Computed values

| Compound | Space group | Functional | States at the Fermi level [per eV per atom] |
|---|---|---|---|
| Pd9Bi2Te | P4/mmm | r²SCAN | 0.91 |